First-principles data

formula  space group  theory  remark  excess enthalpy over a mechanical mixture of Cm Al2B4N3P3 and Cm In2B4N3P3 [meV/atom]
AlInB4N3P3  Cm  PBE+D4  doubtful: it includes the strain energy of another functional's geometry  60.50